Simulation summary

When a Mg interstitial (Mgᵢ) in zinc-blende CdS (F4̄3m) is calculated with HSE06 + a hydrogenic model with r2SCAN's band mass (remark: a lower state may be missing; this method missed its lab check), the transition level above valence band (+2/+1) is 2.00 eV, the transition level below conduction band (+2/+1) is 0.11 eV, the transition level above valence band (+1/0) is 2.08 eV and the transition level below conduction band (+1/0) is 0.03 eV.
We ran DFT (r2SCAN) on W on Si's site in diamond cubic Si (Fd-3m) (in its lowest form at each charge) (remark: one charge would lose its carrier to a band) and found that its transition level above valence band (0/-1) is 0.79 eV, its pressure coefficient of the transition level's height above the valence band (0/-1) is -12 meV/GPa and its pressure coefficient of the transition level's depth below the conduction band (0/-1) is -6 meV/GPa.
We ran rev-vdW-DF2 on Ru_ad on free-standing ML h-BN (remark: such values missed their lab check) and found that its transition level above valence band (+1/0) is 0.19 eV, its transition level relative to the vacuum level (+1/0) is -5.79 eV, its transition level above valence band (0/-1) is 3.85 eV and its transition level relative to the vacuum level (0/-1) is -2.13 eV.
When an adatom of C on free-standing monolayer InSe is calculated with hybrid DFT (HSE06) (remark: the defect holds the carrier little better than the perfect sheet does; the same atoms are lower as another defect; such values missed their lab check), the transition level above valence band (+2/+1) is -0.67 eV, the transition level below conduction band (+2/+1) is 2.94 eV and the transition level relative to the vacuum level (+2/+1) is -7.11 eV.
We ran r2SCAN with HSE06 band edges on a Si dopant on a Hf site (Si_Hf) in ordered Hf₀.₅Zr₀.₅O₂ (P2₁) (an ordered alloy) (remark: a charge may not be stable; the host's gap may be too narrow; the carriers probably lie mostly on the host's atoms) and found that its transition level above valence band (0/-1) is 4.77 eV and its transition level below conduction band (0/-1) is 0.94 eV.
We ran dielectric-dependent range-separated hybrid r2SCAN on NH on S's site in free-standing monolayer 1T-HfS2 (remark: the defect holds the carrier little better than the perfect sheet does; such values missed their lab check) and found that its transition level above valence band (+2/0) is 0.03 eV, its transition level below conduction band (+2/0) is 3.03 eV and its transition level relative to the vacuum level (+2/0) is -7.47 eV.
We ran r2SCAN+rVV10 with HSE06 band edges on As on Te's site in 2H-MoTe2 (P63/mmc) (remark: may be too deep; only probably shallow; this method missed its lab check) and found that its transition level above valence band (0/-1) is 0.13 eV and its transition level below conduction band (0/-1) is 1.06 eV.
When a Be dopant on a Hf site (Be_Hf) in monoclinic HfO₂ (net spin 0 μB at charge 0 and 1 μB at charge -1, in a metastable form at charge 0) is calculated with HISS (remark: it has rearranged away from the named sites; the same atoms are lower as another defect; one charge is never the lowest (negative U); this method missed its lab check), the transition level above valence band (0/-1) is 1.62 eV and the transition level below conduction band (0/-1) is 4.95 eV.
When Si on N's site next to a vacancy of N in β-Si3N4 (P63/m) (on the N site with 3 Si neighbours at a mean 1.73 Å and the N site with 3 Si neighbours at a mean 1.74 Å, net spin 1 μB at charge +3 and 0 μB at charge +2) is calculated with HISS (remark: the pair isn't bound at some charges; this method missed its lab check), the transition level above valence band (+3/+2) is 0.50 eV and the transition level below conduction band (+3/+2) is 6.12 eV.
We ran rev-vdW-DF2 on Si on Mo's site in free-standing monolayer 2H-MoS2 (remark: such values missed their lab check) and found that its transition level above valence band (-1/-2) is 1.74 eV, its transition level below conduction band (-1/-2) is -0.01 eV and its transition level relative to the vacuum level (-1/-2) is -4.42 eV.
We ran HSEsol on N on O's site next to interstitial H in wurtzite ZnO (P63mc) (in its lowest form at each charge) (remark: not checked against measurements) and found that its transition level above valence band (+1/0) is 0.18 eV, its pressure coefficient of the transition level's height above the valence band (+1/0) is -33 meV/GPa and its pressure coefficient of the transition level's depth below the conduction band (+1/0) is 47 meV/GPa.
We ran DD-r2SCAN on a Ga dopant on a Si site (Ga_Si) in α-quartz SiO₂ (P3₂21) (net spin 2 μB at charge +1 and 1 μB at charge 0, in a metastable form at charge 0) and found that its transition level above valence band (+1/0) is 1.84 eV and its transition level below conduction band (+1/0) is 8.74 eV.
When an excess Ru atom in non-crystalline Ga₂O₃ (mean over cells' lowest sites) is calculated with PBEsol on r2SCAN geometries (remark: not checked against measurements; a learned potential made the glass), the transition level above valence band (+4/+3) is 0.44 eV.
We ran G₀W₀@r2SCAN + r2SCAN relaxation energies on a Sn dopant on a Zr site (Sn_Zr) in baddeleyite (ZrO₂) (remark: the host's gap may be too narrow; the carriers probably lie mostly on the host's atoms; not converged with the cell's size; not checked against measurements) and found that its transition level above valence band (0/-2) is 4.50 eV.
When Sb on Ga's site in InGaZnO4 (P2/m) (with its cations ordered, net spin 0 μB at charge +2 and 1 μB at charge +1) is calculated with HISS (remark: one charge is never the lowest (negative U); this method missed its lab check), the transition level above valence band (+2/+1) is 3.45 eV and the transition level below conduction band (+2/+1) is 0.59 eV.
When a Mo dopant on a Si site (Mo_Si) in 4H-SiC (on the 2a site with 4 C neighbours at a mean 1.88 Å) is calculated with DD-RSH-CAM (remark: less sure for a partly filled d or f shell), the transition level above valence band (+2/+1) is 0.64 eV, the transition level below conduction band (+2/+1) is 2.70 eV, the transition level above valence band (+1/0) is 1.24 eV, the transition level below conduction band (+1/0) is 2.10 eV, the transition level above valence band (0/-1) is 3.17 eV and the transition level below conduction band (0/-1) is 0.17 eV.
When a Pt dopant on a Ga site (Pt_Ga) in wurtzite GaN (P6₃mc) is calculated with r2SCAN with HSE06 band edges (remark: spin-orbit coupling matters here, and is left out; less sure for a partly filled d or f shell; a charge may not be stable; an unsure finite-size correction; the host's gap may be too narrow), the transition level above valence band (+3/+2) is 0.12 eV and the transition level below conduction band (+3/+2) is 3.09 eV.
We ran DFT (r2SCAN) on the Al-H pair (Al_Mg–Hᵢ) in rock-salt MgO (in its lowest form at each charge) (remark: the pair may not be bound; not checked against measurements) and found that its transition level above valence band (+2/0) is 3.50 eV, its pressure coefficient of the transition level's height above the valence band (+2/0) is 11 meV/GPa and its pressure coefficient of the transition level's depth below the conduction band (+2/0) is 50 meV/GPa.
When interstitial C in rhombohedral YOF (R-3m) is calculated with DD-RSH-CAM (remark: a lower state may be missing; the host's gap may be too wide; this method missed its lab check), the transition level above valence band (+4/+2) is 4.30 eV, the transition level below conduction band (+4/+2) is 4.22 eV, the transition level above valence band (+2/+1) is 4.65 eV, the transition level below conduction band (+2/+1) is 3.87 eV, the transition level above valence band (+1/0) is 5.44 eV and the transition level below conduction band (+1/0) is 3.09 eV.
We ran hybrid DFT (HSE06) on platinum adatom on a free-standing trigonal-prismatic (2H) MoSe₂ monolayer (remark: such values missed their lab check) and found that its transition level above valence band (+1/0) is -0.16 eV, its transition level below conduction band (+1/0) is 2.13 eV and its transition level relative to the vacuum level (+1/0) is -5.88 eV.
When a N dopant on a Se site (N_Se) in As₂Se₃ (C2/m) (on the 4i site with 3 As neighbours at a mean 2.59 Å) is calculated with r2SCAN+rVV10 with HSE06 band edges + a hydrogenic model with r2SCAN's band mass (remark: this method missed its lab check), the transition level above valence band (0/-1) is 0.00 eV and the transition level below conduction band (0/-1) is 1.06 eV.
We ran HSE06 (relaxed in HSE06) on O at an interstitial site in amorphous In-Zn oxide (In:Zn = 5:1 at. ratio) (at a site where it rests at charge 0 as a peroxide ion, with O bonded to Zn at 2.05 Å, In at 2.30 Å, In at 2.37 Å, and O bonded to In at 2.12 Å, In at 2.23 Å, In at 2.39 Å) (remark: a learned potential made the glass; not checked against measurements, and a related check on crystals missed; one site in one model) and found that its transition level above valence band (0/-2) is 1.39 eV.
We ran G₀W₀@r2SCAN + r2SCAN relaxation energies on a La dopant on a Si site (La_Si) in Si₂ON₂ (Cmc2₁) (remark: the carriers may be the host's own; less sure for a partly filled d or f shell; the host's gap may be too narrow; not converged with the cell's size; not checked against measurements) and found that its transition level above valence band (0/-1) is 2.24 eV.
We ran DD-RSH-CAM on Y on Mg's site in rutile MgF2 (P42/mnm) (remark: a lower state may be missing; the host's gap may be too wide; this method missed its lab check) and found that its transition level above valence band (+1/0) is 12.15 eV, its transition level below conduction band (+1/0) is 2.06 eV, its transition level above valence band (0/-1) is 13.31 eV and its transition level below conduction band (0/-1) is 0.89 eV.
When Cl on Sb's site in AlSb (F-43m) is calculated with r2SCAN+rVV10 with HSE06 band edges (remark: a charge may not be stable; spin-orbit coupling matters here, and is left out), the transition level above valence band (0/-2) is 1.56 eV and the transition level below conduction band (0/-2) is 0.20 eV.
We ran DD-RSH-CAM on a Sn dopant on a W site (Sn_W) in WO₃ (P2₁/c) and found that its transition level above valence band (-2/-3) is 3.22 eV and its transition level below conduction band (-2/-3) is 0.67 eV.
When a H dopant on an O site (H_O) in ordered PbZr₀.₅Ti₀.₅O₃ (R3m) (on the 9b site with 1 Ti + 1 Zr neighbours at a mean 2.05 Å) is calculated with DD-RSH-CAM (remark: the carriers may be the host's own; a charge may not be stable; this method missed its lab check), the transition level above valence band (0/-1) is 4.16 eV and the transition level below conduction band (0/-1) is 0.23 eV.
We ran hybrid DFT (HSE06) on a W interstitial (Wᵢ) in corundum-type Ga₂O₃ (remark: a lower state may be missing; spin-orbit coupling matters here, and is left out; less sure for a partly filled d or f shell; the host's gap may be too narrow; this method missed its lab check) and found that its transition level above valence band (+5/+4) is 2.58 eV and its transition level below conduction band (+5/+4) is 2.06 eV.
We ran hybrid DFT (HSE06) on a Si dopant on a S site (Si_S) in 2H-WS₂ (P6₃/mmc) (remark: may be too deep) and found that its transition level above valence band (0/-1) is 0.30 eV, its transition level below conduction band (0/-1) is 1.29 eV, its transition level above valence band (-1/-2) is 1.25 eV and its transition level below conduction band (-1/-2) is 0.34 eV.
We ran G₀W₀@r2SCAN + r2SCAN relaxation energies on a C dopant on a Ge site (C_Ge) in rutile GeO₂ (P4₂/mnm) (remark: a charge may not be stable; an unsure finite-size correction; the host's gap may be too narrow; the carriers probably lie mostly on the host's atoms; not converged with the cell's size; not checked against measurements) and found that its transition level above valence band (+4/+3) is 0.60 eV.
We ran r2SCAN+rVV10 + spin-orbit coupling on freestanding GaTe monolayer with one Te vacancy (remark: such values missed their lab check) and found that its transition level above valence band (+2/+1) is -0.40 eV, its transition level below conduction band (+2/+1) is 2.12 eV, its transition level relative to the vacuum level (+2/+1) is -5.81 eV, its transition level above valence band (+1/0) is -0.14 eV, its transition level below conduction band (+1/0) is 1.85 eV and its transition level relative to the vacuum level (+1/0) is -5.55 eV.
When a Cu dopant on an Al site (Cu_Al) in alpha-Al₂O₃ (R3̄c) (in its lowest form at each charge) is calculated with hybrid DFT (HSE06) (remark: not checked against measurements), the transition level above valence band (0/-1) is 2.59 eV, the pressure coefficient of the transition level's height above the valence band (0/-1) is 19 meV/GPa and the pressure coefficient of the transition level's depth below the conduction band (0/-1) is 33 meV/GPa.